Calculated properties

formula & symmetry & system & method & average outward displacement of the defect's nearest neighbors [Å] & largest atomic shift in the host crystal [Å] \\
\hline
monoclinic HfNb$_2$TiO$_8$ (hafnium niobium titanium oxide) & C2 & Va$_{O}^{0}$ (next to 2 Nb and 1 Ti), supercell size: 36 atoms & DFT-r2SCAN & -0.392 & 0.632 \\